Calculated properties

| Compound | System | Functional | Remark | Initial-state O 1s binding-energy shift (relative to its element's mean in the defect-free film) [eV] | Initial-state O 1s binding-energy shift (relative to the same atom without the defect) [eV] |
|---|---|---|---|---|---|
| amorphous In-Ga oxide (In:Ga = 1:1) | O atom (bonded to 2 In and 2 Ga; 2.63 Å from the defect) at an O vacancy holding one H (charge +1; as H on metal; the missing O was bonded to 3 Ga; nearest metals Ga at 1.7 Å, Ga at 2.0 Å, Ga at 2.3 Å, Ga at 3.3 Å and In at 3.5 Å) | DFT (r2SCAN) | not checked against measurements; a learned potential made the glass; without the cell's charged background, about 0.2 eV higher per unit of positive charge; with the core hole its sign may differ | 0.27 | 0.08 |